- YLuCl$_{6}$ [#225]: PET-MAD-S 1.6 (machine-learned potential) G$_{VRH}$ 17.27 GPa, Young's modulus E in the Hill approximation 44.98 GPa, C$_{11}$ 99.41 GPa, C$_{12}$ 7.25 GPa, C$_{44}$ 7.67 GPa, highest phonon frequency at q = 0 for the cell used in the calculation 336.6 cm-1
- Pt$_{3}$AgAu [#8]: EAM (force field) G$_{VRH}$ 45.80 GPa, Young's modulus E in the Hill approximation 127.9 GPa, highest phonon frequency at q = 0 for the cell used in the calculation 184.8 cm-1, formation energy referenced to the R$\bar{3}$m phases of Pt$_{3}$Au$_{2}$ and Pt$_{3}$Ag$_{2}$ -7.742 meV atom⁻¹, isotropic Poisson ratio (VRH) 0.396, polycrystalline longitudinal sound velocity 3.740 km s⁻¹
- wurtzite cadmium telluride [#186]: DFT-r2SCAN G$_{VRH}$ 13.62 GPa, Young's modulus E in the Hill approximation 36.73 GPa, C$_{11}$ 59.63 GPa, C$_{12}$ 33.32 GPa, C$_{13}$ 27.07 GPa, C$_{33}$ 69.98 GPa; vs lab value: CdTe (F-43m): shear modulus 14.2 GPa, Young's modulus 38 GPa (polycrystal, 298 K)
- Sc4FeCoSi2Ge2 [Cm]: SevenNet-0 (machine-learned potential) G$_{VRH}$ 36.12 GPa, Young's modulus E in the Hill approximation 97.33 GPa, highest phonon frequency at q = 0 for the cell used in the calculation 385.0 cm-1, formation energy referenced to the C2/m phases of Sc$_{2}$FeSiGe and Sc$_{2}$CoSiGe -1.573 meV atom⁻¹, isotropic Poisson ratio (VRH) 0.347, polycrystalline longitudinal sound velocity 5.586 km s⁻¹
- Al$_{5}$As$_{3}$Se$_{3}$ [#25]: PET-OMat-S (machine-learned potential) G$_{VRH}$ 27.01 GPa, Young's modulus E in the Hill approximation 67.20 GPa, isotropic Poisson ratio (VRH) 0.244, polycrystalline longitudinal sound velocity 4.687 km s⁻¹, polycrystalline transverse sound velocity 2.727 km s⁻¹, Debye temperature (elastic) 308.9 K
- Ba$_{3}$Au$_{2}$In$_{7}$ [#166]: SevenNet-0 (machine-learned potential) G$_{VRH}$ 8.84 GPa, Young's modulus E in the Hill approximation 24.48 GPa, C$_{11}$ 44.34 GPa, C$_{12}$ 28.92 GPa, C$_{13}$ 30.07 GPa, C$_{33}$ 53.50 GPa
- Cr$_{2}$Pd$_{2}$C [#166]: MACE-MPA-0 (machine-learned potential) G$_{VRH}$ 67.71 GPa, Young's modulus E in the Hill approximation 178.2 GPa, C$_{11}$ 243.4 GPa, C$_{12}$ 97.88 GPa, C$_{13}$ 113.5 GPa, C$_{33}$ 342.2 GPa
- Al$_{3}$BP$_{4}$ [#8]: DFT-PBEsol G$_{VRH}$ 55.73 GPa, Young's modulus E in the Hill approximation 140.4 GPa, isotropic Poisson ratio (VRH) 0.260, empirically predicted hardness H$_{V}$ 8.416 GPa, polycrystalline longitudinal sound velocity 8.326 km s⁻¹, polycrystalline transverse sound velocity 4.743 km s⁻¹